According to rev-vdW-DF2, ordered W$_{0.5}$Mo$_{0.5}$Te$_{2}$ [P$\bar{6}$m2, #187] ((0001) in-plane biaxial strain of +0.5%) has a strain energy of 0.549 meV per atom and an average in-plane stress (σ$_{xx}$ + σ$_{yy}$)/2 (tensile > 0) of 0.746 GPa.
According to GGA-PBE, AlScMgO$_{4}$ [R3m, #160] (under uniaxial strain of -1.6% in the [11$\bar{2}$0] direction) has a strain energy of 1.774 meV per atom and a uniaxial normal stress (compression negative) of -3.211 GPa.